We ran DFT-HSE06 on the (010) alpha-PbO2-type GeO2 surface (terminated by 2 O, with Ge beneath, from the bulk band edges) and found that its electron affinity is 5.1 eV.
We ran DFT-r2SCAN on the (0001) μ-Mo6Co7 surface (Mo-terminated, with Co beneath) and found that its WF is 4.5 eV.
We ran DFT-r2SCAN on W on In's site next to a vacancy of In in bixbyite In2O3 (Ia-3) (remark: the host may rearrange around W_In–v_In(+3)) and found that its metastable (3+/2+) charge transition level above the VBM is 0.58 eV.
We ran DFT-HSE06 on a randomly mixed alloy of Gd1.833Y1.167GaO6 (Cmc21, no. 36) and found that its calculated band-gap energy is 5.3 eV.
When the (10-10) C14 Laves phase NbCo2 surface (Nb2Co-terminated, with 2 Co beneath) is calculated with DFT-r2SCAN, the change in distance of the outermost Nb atoms from the slab midplane on relaxation is -0.17 angstrom and the change in distance of the outermost Co atoms from the slab midplane on relaxation is -0.05 angstrom.
We ran r2SCAN with HSE06 band edges on a gallium vacancy (V_Ga) in ZnGaAsS (R3m, no. 160) (remark: further charges may be stable) and found that its (+/-) charge transition level above the VBM is 0.54 eV, its (+/-) charge transition level below the CBM is 1.38 eV, its (-/2-) charge transition level above the VBM is 0.79 eV, its (-/2-) charge transition level below the CBM is 1.13 eV, its (2-/3-) charge transition level above the VBM is 1.37 eV and its (2-/3-) charge transition level below the CBM is 0.55 eV.
We ran DFT-HSE06 on a zirconium vacancy (V_Zr) in Ag2Zr(SeO3)2F2 (Cmce, no. 64) and found that its (2-/3-) charge transition level above the VBM is 0.85 eV, its (2-/3-) charge transition level below the CBM is 2.91 eV, its (3-/4-) charge transition level above the VBM is 2.40 eV and its (3-/4-) charge transition level below the CBM is 1.36 eV.
We ran r2SCAN with HSE06 band edges on a hydrogen vacancy (V_H) in heidornite (Na2Ca3B5O8(SO4)2(OH)2Cl) and found that its N_unpaired (q = +1) is 0.00, its N_unpaired (q = 0) is 1 and its N_unpaired (q = -1) is 0.00.
We ran DFT-HSE06 on a germanium substitutional on phosphorus (Ge_P) in o-SiP (position 4a, x/a = 0, y/b = 0.0, z/c = 0.64) and found that its (0/-) charge transition level above the VBM is 0.51 eV and its (0/-) charge transition level below the CBM is 1.37 eV.
We ran DFT-HSE06 on the strontium–zirconium complex (Sr_La–Zr_La) in hexagonal La2O3 (remark: the host may rearrange around Sr_La–Zr_La(+1); the host may rearrange around Sr_La(+1)) and found that its association energy for Fermi level at the host's own trapped hole's level (positive = bound) is 0.37 eV.
We ran DFT-r2SCAN on the (011) Sc5Sb3 surface (Pnma, no. 62) (Sb-terminated, with Sc beneath) and found that its change in distance of the outermost Sb atoms from the slab midplane on relaxation is 0.00 angstrom.
We ran r2SCAN+rVV10 on the (10-10) Nd2TeS2 surface (P-3m1, no. 164) (terminated by a half layer of Te, with NdS beneath, from the bulk band edges) (remark: 4f levels left out) and found that its electron affinity is 3.8 eV.
When Sn on Hf's site next to interstitial F in monoclinic HfO2 (P21/c) is calculated with DFT-r2SCAN (remark: Sn_Hf–F_i can rearrange into a lower defect), the metastable (-/2-) charge transition level above the VBM is 4.04 eV and the metastable (2-/3-) charge transition level above the VBM is 3.52 eV.
We ran r2SCAN with HSE06 band edges on an aluminum substitutional on carbon (Al_C) in 15R-SiC (R3m, no. 160) (position 3a, x/a = 0, y/b = 0, z/c = 0.05) and found that its (3+/2+) charge transition level above the VBM is 0.57 eV, its (3+/2+) charge transition level below the CBM is 2.29 eV, its (2+/+) charge transition level above the VBM is 0.92 eV and its (2+/+) charge transition level below the CBM is 1.94 eV.
When the (10-1) surface of CuAs2 (P21/c) (ending in Cu over As, from the bulk band edges) is calculated with DFT-r2SCAN, the electron affinity is 4.2 eV.
We ran DFT-HSE06 on a vanadium substitutional on magnesium in Mg2NbN3 (C2/c, no. 15) and found that its (3+/2+) charge transition level above the VBM is 0.50 eV, its (3+/2+) charge transition level below the CBM is 1.80 eV, its (2+/+) charge transition level above the VBM is 1.16 eV and its (2+/+) charge transition level below the CBM is 1.14 eV.